First-principles data

With transition-state theory with Eckart tunneling on r2SCAN-D4//ωB97X-D3(BJ), we obtain for the gas-phase protolysis Ru(MeCp)2 + HI → Ru(MeCp)I + MeCpH (MeCpH: 1-methylcyclopentadiene) (remark: the same calculation in ωB97M-V missed its lab check on rates) a log10(k∞/cm³ molecule⁻¹ s⁻¹) at 100 °C of -28.4, a log10(k∞/cm³ molecule⁻¹ s⁻¹) at 200 °C of -23.8, a log10(k∞/cm³ molecule⁻¹ s⁻¹) at 300 °C of -21.5 and a log10(k∞/cm³ molecule⁻¹ s⁻¹) at 400 °C of -20.3.
Calculations on the gas-phase formation of AlHF2 and CH4 from AlH(CH3)F and HF by protonolysis with transition-state theory with Eckart tunneling on ωB97M-V//ωB97X-D3(BJ) (remark: this method missed its lab check on rates; overstated, as the saddle lies below the reactants) yield a log10(k∞/cm³ molecule⁻¹ s⁻¹) at 100 °C of -10.4, a log10(k∞/cm³ molecule⁻¹ s⁻¹) at 200 °C of -10.9, a log10(k∞/cm³ molecule⁻¹ s⁻¹) at 300 °C of -11.2 and a log10(k∞/cm³ molecule⁻¹ s⁻¹) at 400 °C of -11.4.
With transition-state theory with Eckart tunneling on ωB97M-V//ωB97X-D3(BJ), we obtain for the gas-phase reaction CoCp2 + Si(OCH3)(OSiH3)3 → Co(CH3O)Cp + Si(OSiH3)3(cyclo[CHCHCHCHCH]) (second reactant: a molecular model of a methoxy group; surface modeled: silica) (remark: not checked against measurements; another of the model's groups binds in the highest saddle, which may lie too low; needs a change of spin, so may be far slower; another path, which needs no crossing of spins, may set the rate) a log10 k_inf (quartet channel, T = 100 °C, k_inf in cm3 molecule-1 s-1) of -33.6, a log10 k_inf (quartet channel, T = 200 °C, k_inf in cm3 molecule-1 s-1) of -30.0, a log10 k_inf (quartet channel, T = 300 °C, k_inf in cm3 molecule-1 s-1) of -27.5 and a log10 k_inf (quartet channel, T = 400 °C, k_inf in cm3 molecule-1 s-1) of -25.8.
Calculations on the abstraction reaction SiH(CH3)3 + CF3 → SiH(CH2)(CH3)2 + CHF3 in the gas phase with transition-state theory with Eckart tunneling on r2SCAN-D4//ωB97X-D3(BJ) yield a log10(k∞/cm³ molecule⁻¹ s⁻¹) at 100 °C of -16.1, a log10(k∞/cm³ molecule⁻¹ s⁻¹) at 200 °C of -15.8, a log10(k∞/cm³ molecule⁻¹ s⁻¹) at 300 °C of -15.4 and a log10(k∞/cm³ molecule⁻¹ s⁻¹) at 400 °C of -15.2.
With transition-state theory with Eckart tunneling on PW6B95-D3(BJ)//ωB97X-D3(BJ), we obtain for the vapor-phase oxidative addition (OA) step RhCl3 + Si2H6 → Rh(SiH3)2Cl3 (remark: the same calculation in ωB97M-V missed its lab check on rates; in ωB97M-V at 300 °C it's limited by collisions, so only an upper bound; a ground state's spin is unsure; one step's saddle wasn't found in DFT; needs a change of spin, so may be far slower; overstated, as the saddle lies below the reactants; may be far slower at low pressure; a path in another spin may be far faster) a base-10 logarithm of the bimolecular rate constant in cm³ molecule⁻¹ s⁻¹ for the triplet path at 100 °C in the high-pressure limit of -9.5, a base-10 logarithm of the bimolecular rate constant in cm³ molecule⁻¹ s⁻¹ for the triplet path at 200 °C in the high-pressure limit of -9.4, a base-10 logarithm of the bimolecular rate constant in cm³ molecule⁻¹ s⁻¹ for the triplet path at 300 °C in the high-pressure limit of -9.4 and a base-10 logarithm of the bimolecular rate constant in cm³ molecule⁻¹ s⁻¹ for the triplet path at 400 °C in the high-pressure limit of -9.4.
With transition-state theory with Eckart tunneling on ωB97M-V//ωB97X-D3(BJ), we obtain for the gas-phase protolysis Rh(EtCp)(chd) + HBr → Rh(chd)Br + EtCpH (EtCpH: 1-ethylcyclopentadiene, chd: 1,3-cyclohexadiene) (remark: this method missed its lab check on rates) a log10(k∞/cm³ molecule⁻¹ s⁻¹) at 100 °C of -23.2, a log10(k∞/cm³ molecule⁻¹ s⁻¹) at 200 °C of -21.2, a log10(k∞/cm³ molecule⁻¹ s⁻¹) at 300 °C of -19.9 and a log10(k∞/cm³ molecule⁻¹ s⁻¹) at 400 °C of -19.0.
Calculations on the gas-phase abstraction Cu(P(CH3)3)(acac) + NH2 → Cu(CH3C(O)CHC(CH2)O)(P(CH3)3) + NH3 (acac: acetylacetonate) with transition-state theory with Eckart tunneling on ωB97M-V//ωB97X-D3(BJ) (remark: not checked against measurements) yield a log10(k∞/cm³ molecule⁻¹ s⁻¹) at 100 °C of -16.6, a log10(k∞/cm³ molecule⁻¹ s⁻¹) at 200 °C of -16.0, a log10(k∞/cm³ molecule⁻¹ s⁻¹) at 300 °C of -15.6 and a log10(k∞/cm³ molecule⁻¹ s⁻¹) at 400 °C of -15.2.
With transition-state theory with Eckart tunneling on PW6B95-D3(BJ)//ωB97X-D3(BJ), we obtain for the gas-phase protolysis Si(OCH3)4 + N2H4 → Si(NHNH2)(OCH3)3 + CH3OH (remark: the same calculation in ωB97M-V missed its lab check on rates) a log10(k∞/cm³ molecule⁻¹ s⁻¹) at 100 °C of -30.3, a log10(k∞/cm³ molecule⁻¹ s⁻¹) at 200 °C of -27.1, a log10(k∞/cm³ molecule⁻¹ s⁻¹) at 300 °C of -24.9 and a log10(k∞/cm³ molecule⁻¹ s⁻¹) at 400 °C of -23.3.
With transition-state theory with Eckart tunneling on PW6B95-D3(BJ)//ωB97X-D3(BJ), we obtain for the gas-phase formation of RuCl2F3 and HF from RuClF4 and HCl by protonolysis (remark: the same calculation in ωB97M-V missed its lab check on rates; overstated, as the saddle lies below the reactants) a log10(k∞/cm³ molecule⁻¹ s⁻¹) at 100 °C of -9.8, a log10(k∞/cm³ molecule⁻¹ s⁻¹) at 200 °C of -10.3, a log10(k∞/cm³ molecule⁻¹ s⁻¹) at 300 °C of -10.8 and a log10(k∞/cm³ molecule⁻¹ s⁻¹) at 400 °C of -11.1.
Calculations on the gas-phase reaction Hf(MeCp)2(CH3)2 + SiF(OH)(OSiH3)2 → Hf(OSiF(OSiH3)2)(MeCp)(CH3)2 + MeCpH (second reactant: a molecular model of a silanol beside a fluoride; surface modeled: silica; MeCpH: 1-methylcyclopentadiene) with transition-state theory with Eckart tunneling on r2SCAN-D4//ωB97X-D3(BJ) (remark: not checked against measurements; part of the path wasn't followed, so the barrier may be higher) yield a log10(k∞/cm³ molecule⁻¹ s⁻¹) at 100 °C of -22.5, a log10(k∞/cm³ molecule⁻¹ s⁻¹) at 200 °C of -21.5, a log10(k∞/cm³ molecule⁻¹ s⁻¹) at 300 °C of -20.9 and a log10(k∞/cm³ molecule⁻¹ s⁻¹) at 400 °C of -20.4.
Calculations on the gas-phase formation of MoCl3F3 and HF from MoCl2F4 and HCl by protonolysis with transition-state theory with Eckart tunneling on PW6B95-D3(BJ)//ωB97X-D3(BJ) (remark: the same calculation in ωB97M-V missed its lab check on rates) yield a log10(k∞/cm³ molecule⁻¹ s⁻¹) at 100 °C of -25.3, a log10(k∞/cm³ molecule⁻¹ s⁻¹) at 200 °C of -22.9, a log10(k∞/cm³ molecule⁻¹ s⁻¹) at 300 °C of -21.2 and a log10(k∞/cm³ molecule⁻¹ s⁻¹) at 400 °C of -20.0.
Calculations on gas-phase [Ni(tmeda)Cl2] + Cl ⟶ [Ni(CH3N(CH3)CH2CHN(CH3)CH3)Cl2] + HCl (tmeda: tetramethylethylenediamine) with transition-state theory with Eckart tunneling on r2SCAN-D4//ωB97X-D3(BJ) (remark: not checked against measurements; spin-contaminated; part of the path wasn't followed, so the barrier may be higher; overstated, as the saddle lies below the reactants) yield a log10(k∞/cm³ molecule⁻¹ s⁻¹) at 100 °C of -9.4, a log10(k∞/cm³ molecule⁻¹ s⁻¹) at 200 °C of -9.4, a log10(k∞/cm³ molecule⁻¹ s⁻¹) at 300 °C of -9.3 and a log10(k∞/cm³ molecule⁻¹ s⁻¹) at 400 °C of -9.3.
With transition-state theory with Eckart tunneling on PW6B95-D3(BJ)//ωB97X-D3(BJ), we obtain for the gas-phase formation of TaBrI4 and HI from TaI5 and HBr by protonolysis (remark: the same calculation in ωB97M-V missed its lab check on rates) a log10(k∞/cm³ molecule⁻¹ s⁻¹) at 100 °C of -14.3, a log10(k∞/cm³ molecule⁻¹ s⁻¹) at 200 °C of -14.1, a log10(k∞/cm³ molecule⁻¹ s⁻¹) at 300 °C of -13.9 and a log10(k∞/cm³ molecule⁻¹ s⁻¹) at 400 °C of -13.8.
Calculations on the gas-phase ligand exchange MoO2(acac)2 + SiH2Cl2 → MoO2(acac)Cl + SiH2ClOC(CH3)(CHC(CH3)(O)) (acac: acetylacetonate) with transition-state theory with Eckart tunneling on PBE0-D3(BJ)//ωB97X-D3(BJ) (remark: not checked against measurements; part of the path wasn't followed, so the barrier may be higher) yield a log10(k∞/cm³ molecule⁻¹ s⁻¹) at 100 °C of -27.6, a log10(k∞/cm³ molecule⁻¹ s⁻¹) at 200 °C of -25.2, a log10(k∞/cm³ molecule⁻¹ s⁻¹) at 300 °C of -23.5 and a log10(k∞/cm³ molecule⁻¹ s⁻¹) at 400 °C of -22.4.
Calculations on the gas-phase abstraction Ir(acac)(CO)2 + O → Ir(CH3C(O)CHC(CH2)O)(CO)2 + OH (acac: acetylacetonate) with transition-state theory with Eckart tunneling on ωB97M-V//ωB97X-D3(BJ) (remark: not checked against measurements) yield a log10(k∞/cm³ molecule⁻¹ s⁻¹) at 100 °C of -14.8, a log10(k∞/cm³ molecule⁻¹ s⁻¹) at 200 °C of -14.3, a log10(k∞/cm³ molecule⁻¹ s⁻¹) at 300 °C of -13.9 and a log10(k∞/cm³ molecule⁻¹ s⁻¹) at 400 °C of -13.6.
Calculations on the gas-phase ligand exchange WH2Br3 + SiH4 → WH3Br2 + SiH3Br with transition-state theory with Eckart tunneling on r2SCAN-D4//ωB97X-D3(BJ) (remark: not checked against measurements; strong spin-orbit coupling is left out) yield a log10(k∞/cm³ molecule⁻¹ s⁻¹) at 100 °C of -23.2, a log10(k∞/cm³ molecule⁻¹ s⁻¹) at 200 °C of -21.2, a log10(k∞/cm³ molecule⁻¹ s⁻¹) at 300 °C of -19.9 and a log10(k∞/cm³ molecule⁻¹ s⁻¹) at 400 °C of -19.0.
With transition-state theory with Eckart tunneling on r2SCAN-D4//ωB97X-D3(BJ), we obtain for the homogeneous gas reaction in which SiF4 and BCl3 swap ligands to yield SiClF3 and BCl2F (remark: not checked against measurements) a log10(k∞/cm³ molecule⁻¹ s⁻¹) at 100 °C of -29.8, a log10(k∞/cm³ molecule⁻¹ s⁻¹) at 200 °C of -26.4, a log10(k∞/cm³ molecule⁻¹ s⁻¹) at 300 °C of -24.2 and a log10(k∞/cm³ molecule⁻¹ s⁻¹) at 400 °C of -22.6.
With transition-state theory with Eckart tunneling on ωB97M-V//ωB97X-D3(BJ), we obtain for the abstraction reaction SiCl(CH3)3 + CH3 → SiCl(CH2)(CH3)2 + CH4 in the gas phase a log10(k∞/cm³ molecule⁻¹ s⁻¹) at 100 °C of -19.0, a log10(k∞/cm³ molecule⁻¹ s⁻¹) at 200 °C of -17.8, a log10(k∞/cm³ molecule⁻¹ s⁻¹) at 300 °C of -17.0 and a log10(k∞/cm³ molecule⁻¹ s⁻¹) at 400 °C of -16.4.
Calculations on the gas-phase ligand exchange SiCl3CH3 + Al(CH3)3 → SiCl2(CH3)2 + Al(CH3)2Cl with transition-state theory with Eckart tunneling on r2SCAN-D4//ωB97X-D3(BJ) (remark: not checked against measurements) yield a log10(k∞/cm³ molecule⁻¹ s⁻¹) at 100 °C of -26.5, a log10(k∞/cm³ molecule⁻¹ s⁻¹) at 200 °C of -24.1, a log10(k∞/cm³ molecule⁻¹ s⁻¹) at 300 °C of -22.6 and a log10(k∞/cm³ molecule⁻¹ s⁻¹) at 400 °C of -21.5.
Calculations on the vapor-phase conversion of In(CH3)3 to In(CH3C(O)O)(CH3)2 by protonolysis with CH3C(O)OH (byproduct CH4) with transition-state theory with Eckart tunneling on ωB97M-V//ωB97X-D3(BJ) (remark: this method missed its lab check on rates; overstated, as the saddle lies below the reactants) yield a log10(k∞/cm³ molecule⁻¹ s⁻¹) at 100 °C of -11.8, a log10(k∞/cm³ molecule⁻¹ s⁻¹) at 200 °C of -12.5, a log10(k∞/cm³ molecule⁻¹ s⁻¹) at 300 °C of -12.9 and a log10(k∞/cm³ molecule⁻¹ s⁻¹) at 400 °C of -13.2.
With transition-state theory with Eckart tunneling on ωB97M-V//ωB97X-D3(BJ), we obtain for the gas-phase oxidative addition Ir(Me-amd)(CO)2 + H2O → IrH(Me-amd)(OH)(CO)2 (Me-amd: N,N'-dimethylacetamidinate) (remark: this method missed its lab check on rates; may be far slower at low pressure) a log10(k∞/cm³ molecule⁻¹ s⁻¹) at 100 °C of -35.2, a log10(k∞/cm³ molecule⁻¹ s⁻¹) at 200 °C of -30.8, a log10(k∞/cm³ molecule⁻¹ s⁻¹) at 300 °C of -27.7 and a log10(k∞/cm³ molecule⁻¹ s⁻¹) at 400 °C of -25.6.
Calculations on the gas-phase protolysis Ir(EtCp)(CO)2 + HI → IrI(CO)2 + EtCpH (EtCpH: 1-ethylcyclopentadiene) with transition-state theory with Eckart tunneling on PW6B95-D3(BJ)//ωB97X-D3(BJ) (remark: the same calculation in ωB97M-V missed its lab check on rates) yield a log10(k∞/cm³ molecule⁻¹ s⁻¹) at 100 °C of -26.5, a log10(k∞/cm³ molecule⁻¹ s⁻¹) at 200 °C of -23.9, a log10(k∞/cm³ molecule⁻¹ s⁻¹) at 300 °C of -22.1 and a log10(k∞/cm³ molecule⁻¹ s⁻¹) at 400 °C of -20.9.
Calculations on the gas-phase ligand-exchange reaction Nb(N(CH3)2)5 + BH3 → NbH(N(CH3)2)4 + BH2N(CH3)2 with transition-state theory with Eckart tunneling on r2SCAN-D4//ωB97X-D3(BJ) (remark: not checked against measurements; in ωB97M-V at 300 °C it's limited by collisions, so only an upper bound; overstated, as the saddle lies below the reactants) yield a log10(k∞/cm³ molecule⁻¹ s⁻¹) at 100 °C of -9.2, a log10(k∞/cm³ molecule⁻¹ s⁻¹) at 200 °C of -9.2, a log10(k∞/cm³ molecule⁻¹ s⁻¹) at 300 °C of -9.1 and a log10(k∞/cm³ molecule⁻¹ s⁻¹) at 400 °C of -9.1.
With transition-state theory with Eckart tunneling on PW6B95-D3(BJ)//ωB97X-D3(BJ), we obtain for the gas-phase abstraction Si(CH3)4 + O → Si(CH2)(CH3)3 + OH a log10(k∞/cm³ molecule⁻¹ s⁻¹) at 100 °C of -11.9, a log10(k∞/cm³ molecule⁻¹ s⁻¹) at 200 °C of -11.8, a log10(k∞/cm³ molecule⁻¹ s⁻¹) at 300 °C of -11.6 and a log10(k∞/cm³ molecule⁻¹ s⁻¹) at 400 °C of -11.5.